DFT results

DFT (PBE) predicts that MgSiO3 (space group R3c) (+2.4% biaxial strain in the (0001) plane, other dimensions held) has a static relative permittivity of 17. In the lab, unstrained MgSiO3 (phase not stated) shows a static permittivity of 6 (ceramic, at 1 MHz).
DFT (PBEsol) predicts that zincblende beryllium monosulfide (space group F-43m) has a static relative permittivity of 7.
DFT (PBE) gives tetragonal lead(II) titanate (space group P4mm) a static relative permittivity of 33. When PbTiO3 (P4mm) is measured, the static permittivity is 200 (tetragonal perovskite, 298 K).
DFT (PBE) gives C4Si3Sn (space group P3m1) (+2.25% biaxial strain in the (0001) plane, other dimensions held) a static relative permittivity of 12.
DFT (PBEsol) gives Mg2Na4S3Se (space group Fmm2) (+4.5% uniaxial strain along [010], other dimensions held) a static relative permittivity of 8.
DFT (PBEsol) predicts that C2SiZr (space group R3m) (+1.2% biaxial strain in the (0001) plane) (remark: doubtful) has a static relative permittivity of 20.
DFT (PBE) gives zirconium orthogermanate (ZrGeO4) (space group Cmmm) (remark: doubtful) a static relative permittivity of 27.
DFT (PBEsol) predicts that SrZrO3 (space group Pnma) has a static relative permittivity of 36. In experiments on it, the static permittivity is 30 (ceramic, at 7 GHz).